| Compound | System | Functional | Remark | Result |
|---|---|---|---|---|
| (0001) surface of β-Si3N4 bearing 6.0 NH2 and 6.0 NH per square nanometer | band of the antisymmetric N-H stretch of weakly hydrogen-bonded NH2 bonded to Si (3 modes per cell) at the reacting site after the step N-H* + SiMe3(NMe2) → N-SiMe2(NMe2)* + CH4, 1.5 nm² supercell | r²SCAN+rVV10 | such values missed their lab check in r2SCAN+rVV10; the product may have lower forms | minimum harmonic wavenumber among the band's modes 3590 cm-1; position of the band's highest-lying mode in the harmonic approximation 3616 cm-1; harmonic vibrational wavenumber for light polarised along the surface normal 3609 cm-1; IR frequency in the harmonic approximation, with the E-field along the surface 3604 cm-1 |
| amorphous SiO2 surface with 4.1 OH groups per nm² | band of the C-H stretch of CH bonded to two C and Hf (5 modes per cell) at the reacting site before the step O-H* + O-Hf(C5H5)(NMe2)2* → (O)2Hf(C5H5)(NMe2)* + HNMe2 (earlier: HfCp(NMe2)3 binds at O-H and loses NMe2 as HNMe2), 1.5 nm² supercell | r²SCAN+rVV10 | such values missed their lab check in r2SCAN+rVV10; one small patch, and a learned potential made the glass | minimum harmonic wavenumber among the band's modes 3198 cm-1; position of the band's highest-lying mode in the harmonic approximation 3235 cm-1 |
| otherwise H-passivated Si(001)-(2×1) surface | band of the rock of GeH3 bonded to Ge (mixed with the rock of GeH3 bonded to Si; 2 modes per cell) at the reacting site after the step Ge2H6(g) → GeH3* + GeH3* (at neighbouring atoms of two dimers in one row (bare Si and bare Ge)), 2.4 nm² supercell | r²SCAN+rVV10 | the product may have lower forms | minimum harmonic wavenumber among the band's modes 451 cm-1; position of the band's highest-lying mode in the harmonic approximation 466 cm-1 |